DFT results

niobium trialuminide (I4/mmm), D0_22, uniaxial-strain loading perpendicular to (001), no lateral relaxation | r²SCAN (remark: past the first instability in r2SCAN) | separation of the niobium–aluminum neighbours most extended by the load at 18% applied tensile strain 3.173 Å | separation of the niobium–aluminum neighbours most extended by the load at 21% applied tensile strain 3.224 Å | separation of the niobium–aluminum neighbours most extended by the load at 24% applied tensile strain 3.276 Å | separation of the niobium–aluminum neighbours most extended by the load at 27% applied tensile strain 3.328 Å | separation of the niobium–aluminum neighbours most extended by the load at 30% applied tensile strain 3.381 Å